At the optB86b-vdW level, Ta4VMn5 (P4/mmm) shows a calculated band-gap energy of 0.00 eV.
At the rev-vdW-DF2 level, HfTe2I2 (P-1) shows a calculated band-gap energy of 0.77 eV.
At the HSE06 level, Sn2C13Si (P3m1, trigonal) shows a calculated band-gap energy of 0.00 eV.
In the lab, unstrained BN (phase not stated) shows a band gap of 6.0 eV (indirect). According to HSE06, BN (Fmm2, orthorhombic) (shear strain of +1.5% between the [100] and [010] directions) has a calculated band-gap energy of 4.62 eV.